At the PBE0-D3(BJ)/SMD//B3LYP-D4 level, the aqueous cleavage of the Si-H bond of Si(GeH3)3-H (a cluster model of SiGe) by HF2⁻ (3 further explicit waters, etchant at 1 mol/L, associative path) (remark: this method missed its lab check; the change with temperature is unreliable) shows a log10 of the reaction rate per bond in 1/s from the Eyring equation at 80 °C with 1 M etchant of -2.5.
According to r2SCAN+rVV10, the reaction Mo(CO)6 → Mo(CO)5* + CO* at a full inhibitor layer of 1,2,4-triazole (bound by triazole → C2H3N3*; 2.7 per nm²) on bare W(110) (1.48 nm² cell) (remark: not checked against measurements; an unconfirmed saddle) has a TS energy relative to separated reactants of -0.99 eV and a transition-state destabilization by the inhibitor (positive if raised), inhibited minus uninhibited surface at their respective best sites of 4.62 eV.
At the transition-state theory on optB88-vdW//r2SCAN+rVV10 level, the reaction [C4H9S]* + MoCl5 → Cl* + [C4H9S]MoCl4 at a full inhibitor layer of butanethiol (bound by BuSH → C4H9S* + ½ H2; 5.6 per nm²), less one molecule per cell, on clean TiN(100) (1.78 nm² cell, gas at 10 Pa) (remark: not checked against measurements; from a constrained structure, not a true saddle; other bonds change too; the adsorbed precursor is ionized, so this holds only at about one per cell; the reference layer relaxed to a lower form; the top may be a constrained point on the way into the layer; with estimated vibrations) shows a log10(net TOF / s⁻¹) at 250 °C, without competing reactions of 1.3, a log10(net TOF / s⁻¹) at 400 °C, without competing reactions of 0.8 and a log10(net TOF / s⁻¹) at 550 °C, without competing reactions of 0.5.
At the r2SCAN+rVV10 level, the etch step (*Si)3SiF + MeOH(g) → (*Si)3Si(OCH3) + HF(g) (MeOH replacing F) on Si(111) with a single fluorine atom chemisorbed on each first-layer silicon atom (1.15 nm² cell) (remark: this method missed its lab check on barriers) shows an activation barrier relative to the adsorbed reactants of 0.85 eV, a barrier height relative to the separated reactants of 0.46 eV, a backward barrier from the surface-bound products of 0.64 eV and an overall reaction barrier, taken as the greatest climb from any state to a later one on the energy profile including desorption of 0.85 eV.
At the HSE06 on r2SCAN geometries level, an In atom (bonded to 4 O; 2.81 Å from the defect) at interstitial H (charge +1; as a hydroxyl; nearest metals In at 2.6 Å, In at 2.6 Å, In at 2.8 Å, In at 2.8 Å and In at 3.5 Å) in amorphous In2O3 (remark: such values missed their lab check, which had only other elements; a learned potential made the glass) shows a ¹¹⁵In quadrupolar coupling constant C_Q of 198 MHz.
At the hybrid DFT (HSE06) level, O interstitial in amorphous In-Ga-Zn-O (In:Ga:Zn = 1:3:6) (at a site where it rests at charge 0 as a peroxide ion, with O bonded to Zn at 1.97 Å, In at 2.19 Å, and O bonded to Ga at 1.86 Å, Zn at 2.13 Å, Zn at 2.23 Å, Fermi level at the conduction band minimum, against ½O2) (remark: a learned potential made the glass; not checked against measurements, and a related check on crystals missed; a single hole may be bound too weakly; one site in one model; a lower form of another sort isn't counted) shows an E^f (q = -1) of -0.35 eV.
At the DFT (r2SCAN) level, an O atom (bonded to 2 In and 1 Zn; to 3 In and 1 Zn without the defect; 3.02 Å from the defect) at interstitial H (charge -1; as a hydroxyl; nearest metals In at 2.6 Å, In at 2.6 Å, Ga at 2.7 Å, Zn at 2.8 Å and In at 3.1 Å) in amorphous In-Ga-Zn oxide (In:Ga:Zn = 3:1:2) (remark: not checked against measurements; a learned potential made the glass; it may ionize in a larger cell; metals trap two of the electrons, and in HSE06 such forms are almost never as stable as charge +1; without the cell's charged background, about 0.2 eV higher per unit of positive charge; with the core hole its sign may differ) shows an initial-state chemical shift of the O 1s binding energy from its mean in the defect-free film of -1.03 eV and an O 1s binding energy shift in the initial-state approximation, relative to the same atom without the defect of -0.64 eV.
According to DFT (r2SCAN), an In atom (with a share of the trapped electrons; neighbours O at 2.16, 2.18, 2.18 and 2.59 Å; nearest metal Zn at 3.03 Å; 2.01 Å from the defect) at an O vacancy (charge 0; the missing O was bonded to 2 In and 1 Zn; nearest metals In at 2.0 Å, Zn at 2.1 Å, In at 2.6 Å, In at 2.7 Å and Ga at 3.4 Å) in amorphous phase of In-Ga-Zn-O with 3:1:1 cation stoichiometry (remark: a learned potential made the glass; it may ionize in a larger cell) has a sphere-projected s population difference for the same atom (defective minus defect-free) of 0.17.
At the RPBE level, sigma-9 (114)[1-10] symmetric tilt grain boundary in bcc Mo containing Ge (one solute atom per 0.84 nm²) (remark: the same calculation in r2SCAN missed its lab check) shows a segregation energy at the most stable site, relative to a substitutional site in bulk Mo (negative = favorable segregation) of -1.02 eV.
According to r2SCAN-D4/SMD//B3LYP-D4, HF2⁻-induced splitting of Si(OH)3-SnH3 (SiGeSn model cluster) at its Si–Sn bond under aqueous conditions (3 further explicit waters, etchant at 1 mol/L, associative path) (remark: this method missed its lab check; the change with temperature is unreliable) has a log10 of the reaction rate per bond in 1/s from the Eyring equation at 80 °C with 1 M etchant of 5.9.
At the transition-state theory on r2SCAN+rVV10 with PBEsol's prefactor level, a Ru monomer at a triangular-microfacet B step of Ru(0001) with every third edge atom replaced by Sn (remark: this method missed its lab check on barriers; the program warned about an electronic state; functionals disagree on its spin; the slab's magnetism may be an artefact; the added element's arrangement is assumed) shows a hop frequency per pathway for crossing the descending step at 25 °C of 0.42 s⁻¹, a hop frequency per pathway for crossing the descending step at 100 °C of 160 s⁻¹, a hop frequency per pathway for crossing the descending step at 250 °C of 140000 s⁻¹ and a hop frequency per pathway for crossing the descending step at 400 °C of 5.8e+06 s⁻¹.
According to r2SCAN+rVV10 on rescaled rev-vdW-DF2 geometries, the NiAl(110) slab with one H atom substituted at the Ni site 0.2 Å below its Al/Ni-terminated surface (H sits at the side of the vacancy, whose formation is included) (remark: the same calculation in rev-vdW-DF2 missed its lab check on pure metals) has a substitution energy (H taken from gaseous ½ H2, Ni returned to ferromagnetic solid Ni) of 0.59 eV and an impurity segregation energy, E(this site) − E(same site type 4.2 Å deep) of -0.85 eV.
At the r2SCAN+rVV10 level, Al (single atom) / free-standing 1L h-BN with tetravacancy (1 N + 3 adjacent atoms missing) (remark: this method missed its lab check) shows a −ΔE_ads at the most stable site, relative to the free atom of 9.00 eV, an energy of the Al atom at its global minimum site, bulk Al as reference of -5.27 eV and a ΔE_min (ref. adatom on pristine sheet) of -8.70 eV.
At the CCSD(T)//PBE0-D3(BJ) level, the gas-phase reaction Zr(NMe2)3(OEt) → Zr(NMe2)3(OH) + C2H4 (remark: not checked against measurements) shows an enthalpy of reaction at 298 K of 60.1 kJ/mol.
According to LC-ωPBE-D3(BJ)/SMD//B3LYP-D4, H2O2 oxidation of the Ge–Ge linkage of GeH(GeH3)2-GeH3 (a molecular model of germanium) in water (3 further explicit waters, etchant at 1 mol/L, one-step oxidation) (remark: this method missed its lab check; the change with temperature is unreliable; B3LYP-D4 and ωB97M-V disagree, so the saddle may be misplaced; ωB97M-V's barriers for Ge and SiGe are far above those from measured etch rates) has a log10 of the reaction rate per bond in 1/s from the Eyring equation at 80 °C with 1 M etchant of -19.5.
According to ωB97X-D3(BJ), gaseous WO2(OiPr)2⁻ (doublet, anion of: diisopropoxodioxotungsten) has a minimum W–O distance between central atom and ligand of 1.744 Å, a center-to-ligand d_max(W–O) of 1.979 Å, a narrowest O–W–O angle of 85 deg and a ∠(O–W–O)_max of 115 deg.
At the ωB97M-V//r2SCAN+rVV10 level, the reaction Hf(NH3)2* + 4 F* → Hf vacancy + HfF4(NH3)2(g) at a top Hf atom (originally bonded to 6 F) on amorphous HfF4 (1.39 nm² cell) (remark: not checked against measurements; one site of one small amorphous model) shows a desorption energy of the volatile etch product of 3.87 eV.
At the harmonic transition-state theory on optB88-vdW//rev-vdW-DF2 level, the dissociation step Al(CH3)3(ad) → Al(CH3)2(ad) + CH3(ad) on Rh(111) precovered with 3.0 × 10¹⁴ CH3/cm² (1.01 nm² cell) (remark: the same calculation in rev-vdW-DF2 missed its lab check on clean surfaces' barriers; the layer rearranges into a higher form than its reference, and a lower one may exist; the search may have missed a lower arrangement of the layer; only an estimate, as no saddle converged; may be too fast, as any rise to the separated fragments isn't counted) shows a 200 °C forward rate constant, log10(k/s⁻¹) of 12.8, a 300 °C forward rate constant, log10(k/s⁻¹) of 12.8, a 400 °C forward rate constant, log10(k/s⁻¹) of 12.9 and a log10(reaction probability per collision from the gas) at 300 °C, site blocking by the layer ignored of 0.0.
According to ωB97M-V//ωB97X-D3(BJ), the gas-phase dissociative ionization e⁻ + Se(OMe)2 → Se(OMe)⁺ + OCH3 + 2 e⁻ (remark: not checked against measurements) has a thermochemical threshold at 0 K of 11.10 eV.
According to HSE06 (relaxed in HSE06), N on O's site in amorphous InGaZnO4 (cooled at 270 K/ps) (at an O site originally bonded to Ga at 1.89 Å, Zn at 2.04 Å, Zn at 2.04 Å, Zn at 2.10 Å, Fermi level at the conduction band minimum, against ½N2 and ½O2) (remark: a learned potential made the glass; not checked against measurements, and a related check on crystals missed; one site in one model; may include the glass's own relaxation) has an E^f (q = +1) of 5.41 eV, an E^f (q = 0) of 4.93 eV and an E^f (q = -1) of 4.01 eV.
According to HSE06-D3//r2SCAN+rVV10, W(CO)6/h-BN (freestanding monolayer) (coverage 0.74 per nm², intact) (remark: not checked against measurements) has a ΔE_ads (negative means binding) of -0.44 eV.
At the B2GP-PLYP-D3(BJ)//ωB97X-D3(BJ) level, the dissociative attachment process e + GeH3(NiPr2) → H + GeH2(NiPr2)⁻ in the gas phase (remark: not checked against measurements) shows a thermochemical threshold at 0 K of 1.85 eV.
At the DFT (r2SCAN) level, wurtzite Al0.75Sc0.25N with Ga on 16.7% of the cation sites ((0001) film at +2% biaxial strain, one quasi-random Al28Sc12Ga8N48 cell, single domain) (remark: not checked against measurements) shows a C11 of 301 GPa, a C12 of 125 GPa, a C13 of 119 GPa, a C33 of 217 GPa and a C44 of 110 GPa.
At the DFT (r2SCAN) level, titanium in place of an tantalum atom in amorphous TaN (mean over sites) (remark: not checked against measurements; a learned potential made the glass) shows a site-substitution energy against elemental bulk Ti and Ta of -1.19 eV.
According to r2SCAN on r2SCAN+rVV10 geometries, a surface Pd atom (bonded to 12 Pd; 2.2 Å below the surface's top heavy atom; one of 16 alike) of clean Pd(111) surface has a Bader charge on Pd in the ground state of 0.03 e and a q_Bader(Pd) with the core hole (hole charge included) of 0.19 e.
At the r2SCAN+rVV10//rev-vdW-DF2 level, solid C8H12Ge (SMILES C=[CH][Ge]([CH]=C)([CH]=C)[CH]=C) (molecular crystal, space group Pbca, 8 formula units per primitive cell, hypothetical packing copied from the Si analogue) (remark: the same calculation in rev-vdW-DF2 missed its lab check on differences between like compounds) shows a magnitude of the static lattice energy (vibrations neglected) of 70.8 kJ/mol and a ΔH_sub(298 K) estimated as ΔE_static − 2RT of 65.8 kJ/mol.
At the r2SCAN + Boltzmann transport with a constant mean free path level, antiperovskite Y3TlC (Pm-3m) (r2SCAN structure) (remark: this method missed its lab check; its Fermi surface is small, so slight doping could change this greatly) shows a single-band carrier concentration at 295 K from the absolute value of the mean RH of 0.0245 ×10²² cm⁻³ and a Hall mobility per nanometre of carrier mean free path (T = 295 K) of 6.79 cm²/(V s).
According to RPBE//rev-vdW-DF2, IrF3* → IrF2* + F* on Ir(111) (remark: this method puts whole depositions too far uphill) has a reaction energy with each species adsorbed separately of 0.02 eV.
At the HSE06-D3//r2SCAN+rVV10 level, CF2 on hydroxylated wz-ZnO(10-10) (3.0 terminal OH, 3.0 bridging OH, 3.0 H2O per nm²) (coverage 0.75 per nm², reacted: CHF2 (with H from the surface, on O)) (remark: not checked against measurements; other products may be lower) shows a reaction energy for chemisorption from the gas, with reaction at the surface (negative = exothermic) of -3.13 eV.
According to r2SCAN+rVV10, coherently strained Ta on Ti(0001) (1 monolayer) (remark: the slab's magnetism may be an artefact) has an E_vac − EF of 5.14 eV, a minimum first-layer–substrate Ti distance of 2.73 Å, a magnitude of the topmost atomic layer's Hirshfeld magnetic moment per atom (spin only) of 0.00 Bohr magnetons and a top-layer εd relative to EF of 1.23 eV.
At the RPBE//r2SCAN+rVV10 level, the reaction SiH2(g) + H* → SiH3* (insertion in a surface bond) at a surface Ge atom on hydrogen-covered germanium (111) surface (1.25 nm² cell) (remark: not checked against measurements; a structure isn't fully relaxed) shows an overall reaction energy, from the separated reactants to the product of -2.57 eV.
According to RPBE on r2SCAN+rVV10 geometries, a shorted capacitor of polar (Pca21) Hf0.5Zr0.5O2 (001) between Mo(110) electrodes (8 cation planes thick, ordered alloy, bcc Mo strained to fit the film, single domain, polarization counted from cubic fluorite, with Si in place of all the outermost cations at its top interface, at the top electrode) (remark: the same calculation in r2SCAN+rVV10 missed its lab check; an interface reacted; includes any change in the interface's bonding) has an n-type SBH difference between polarization states (away from minus toward the electrode) of 0.57 eV.